DFT results

RhCo2Ni3Al6 [P4/mmm], neutral Co vacancy, 48-atom cell; r2SCAN; DOS within ~0.4 eV of E_F 0.378 states/eV per atom; spin polarisation of the electronic states near the Fermi level 5.12 %; net spin magnetic moment per cell 5.851 Bohr magnetons; largest local magnetic moment (spin contribution) 0.939 Bohr magnetons
1T-titanium diselenide [P-3m1], cobalt at the titanium position (Co_Ti), 1 in 9; LDA (remark: doubtful: it includes the strain energy of another functional's geometry); energy of substitution 3.15 eV
NbNiSi [Pnma], (001) surface, 10.5 Å film; r2SCAN; surface energy γ 2.87 J m⁻²
cubic Sr4Ag3AuBi4 [P-43m]; r2SCAN; volumetric mass density 7.742 g/cm3; mean distance to the closest neighbouring atom 3.080 Å; length of lattice vector a 7.154 Å; average distance from Au to its 8 nearest neighbors 3.088 Å; average distance from Ag to its 8 nearest neighbors 3.101 Å
BaCu2O2 [I41/amd], Re substituting for Cu, 12.5% Re; HSE06; theoretical widest band gap in the vicinity of the Fermi level 1.210 eV; theoretical HOMO-LUMO gap 1.210 eV
tetragonal Pd8Sn (110) surface [I4/mmm], 5.9 Å film; r2SCAN; mean distance to the closest neighbouring atom 2.757 Å; vertical distance between the film's topmost and bottommost nuclei 3.909 Å; smallest interatomic separation 2.744 Å
tetragonal Nb6VPd [I4/mmm], tungsten at the vanadium position (W_V), 1 in 4; WC; DOS within ~0.4 eV of E_F 1.004 states/eV per atom
monoclinic OsRuP4 [P2/m]; PBEsol; bulk modulus K 217 GPa
K2CuCoH6, (11-20) film, about 11 Å thick (on the ordered crystal's own axes), with F for the outermost H; PBEsol; height difference Δz between the highest and lowest atoms 10.69 Å; first-neighbor distance from a substitutional site to the film's host atoms 1.929 Å
trigonal LuAuAl [P31m], neutral interstitial aluminum (Al_i), 27-atom cell; r2SCAN; DOS within ~0.4 eV of E_F 0.313 states/eV per atom
CsNa2TaSeS3 [Cm]; WC (remark: doubtful: it includes the strain energy of another functional's geometry); formation enthalpy -1.15 eV/atom
trigonal BiSb5Te9 [P3m1], neutral vacancy on the tellurium sublattice (V_Te) (site 9 of 9), 45-atom cell; HSE06+D3(BJ); theoretical widest band gap in the vicinity of the Fermi level 0.639 eV; theoretical HOMO-LUMO gap 0.639 eV
trigonal CdZn7S7Se [P3m1], antimony at the selenium position (Sb_Se), 1 in 4; HSE06 (remark: doubtful); net spin magnetic moment per cell 0.000 Bohr magnetons; largest local magnetic moment (spin contribution) 0.000 Bohr magnetons
GaB4P5 [R3m]; GFN1-xTB (tight binding) (remark: doubtful: the average over energy may be far from the value at the Fermi level itself, and can even change the other way); DOS within ~0.4 eV of E_F 0.029 states/eV per atom
tetragonal LaPd2GeSb (110) surface [P4/nmm], 8.9 Å film; r2SCAN+SOC; DOS within ~0.2 eV of E_F 0.556 states/eV per atom
rhombohedral ScHfN2 (11-20) surface [R-3m], 6.3 Å film; HSE06; vacuum work function 3.01 eV
orthorhombic Y3Sn7 (100) surface [Cmmm], 6.5 Å film; HSE06; vacuum work function 3.92 eV
GeSi7 [Pmn21], neutral Si vacancy (site 7 of 7), 32-atom cell, Si-rich; PBEsol; ΔE_f 2.63 eV
hexagonal Hf2ZnC [P63/mmc]; PBEsol; single-crystal elastic constant C33 218.1 GPa; single-crystal elastic constant C44 46.30 GPa; ν_VRH 0.277; longitudinal wave velocity of the polycrystalline aggregate 4.455 km/s; S-wave velocity of the polycrystalline material 2.473 km/s; Θ_D (elastic) 325.8 K
BiIn3S6 [P21/m], (010) surface, 7.7 Å film; HISS+SOC; ionization energy 7.03 eV
orthorhombic Y3Ru2Al9 [Immm], neutral vacancy on the ruthenium sublattice (V_Ru), 28-atom cell, from the pure elements; PET-OMat-S (machine-learned potential); ΔE_f 2.23 eV
tetragonal CaAu6Si2 [P4/mmm], neutral silicon on the gold site (Si_Au) (8-fold site), 36-atom cell, from the pure elements; optB88-vdW (remark: doubtful: it includes the strain energy of another functional's geometry); ΔE_f 0.79 eV
monoclinic Ni2CuS6 [C2/m]; SG4; DOS within ~0.4 eV of E_F 0.544 states/eV per atom
rhombohedral TiTa5C3 [R3], molybdenum at the tantalum position (Mo_Ta) (site 2 of 3), 1 in 20; mBEEF; DOS within ~0.4 eV of E_F 0.417 states/eV per atom
monoclinic InGaAl4SbAs5 [Cm]; PBEsol; reciprocal of the direction-averaged inverse hole effective mass 0.142 m_e; ΔE_mix vs. Cm InGaAl4Sb6 and Cm InGaAl4As6 27.00 meV atom⁻¹
tetragonal Pt2AgZn2 (100) surface [P4/mbm], 11.0 Å film; HSE06; DOS within ~0.2 eV of E_F 0.207 states/eV per atom
rhombohedral InGeTe [R-3m], nanosheet, 2 layers; rVV10; vacuum work function 5.02 eV
orthorhombic NaCa2TlI6 [Amm2]; HSE03; theoretical widest band gap in the vicinity of the Fermi level 4.127 eV; theoretical HOMO-LUMO gap 4.127 eV
monoclinic Mg2Cd3Zn3O8 [Pm], neutral vacancy on the oxygen sublattice (V_O) (site 2 of 8), 32-atom cell, from the pure elements; r2SCAN; ΔE_f 3.60 eV
YVO3 [Pnma], (100) surface, 11.2 Å film; PBEsol; vacuum work function 3.36 eV
tetragonal MgCo4Ge6 (001) surface [I-42m], 4.3 Å film; PBEsol; surface energy γ 1.69 J m⁻²
tetragonal AgGaAl5 [P4/mmm], neutral vacancy on the gallium sublattice (V_Ga), 28-atom cell; r2SCAN; average outward breathing displacement of the defect's nearest neighbours -0.042 Å; maximum host-atom displacement Δr_max 0.092 Å